| compound | symmetry | case | method | remark | result |
|---|---|---|---|---|---|
| NbSnPtSe2S4 | - | isolated sheet | optB88-vdW | doubtful | D(E) averaged from about 0.4 eV below to about 0.4 eV above EF 0.406 states/eV per atom |
| HfZrSe2Te2 | P2/m | sheet, 4 layers | PBE+D3(BJ) | - | workfunction 4.94 eV |
| indium monotelluride (InTe) | R3m | isolated sheet, 3L | PBE+D3 | - | directionally averaged hole effective mass (harmonic mean) 0.878 mₑ |
| HfSnSi2O8 | I-4m2 | - | LAK | - | directionally averaged hole effective mass (harmonic mean) 2.268 mₑ |